Computed values

Task: estimate the rev-vdW-DF2 result for (CH3)2NNH2* → CH3N(CH2)NH2* + H* on Ru(0001) precovered with 5.9 Cl/nm² (slab cell with a surface area of 1.02 nm²) (remark: this method missed its lab check on clean surfaces' barriers; any barrier to entering the layer is left out).
Answer: apparent activation barrier, referenced to the gas-phase reactant -0.95 eV

Task: estimate the DFT (r2SCAN) result for an O atom (bonded to 1 In and 2 Ga at 1.88 to 2.14 Å) in amorphous oxide of In and Ga in the atomic ratio 1:5 (defect-free, melt-quenched sample 8) (remark: such values missed their lab check; a learned potential made the glass).
Answer: ¹⁷O quadrupole coupling C_Q (eQV_zz/h) 5.42 MHz and electric-field-gradient (EFG) asymmetry η 0.43